{"formula": "Y4Cu2ZnGa", "sg": "R-3m, no. 166", "xc": "HSEsol", "calculated bandgap [eV]": 0.00}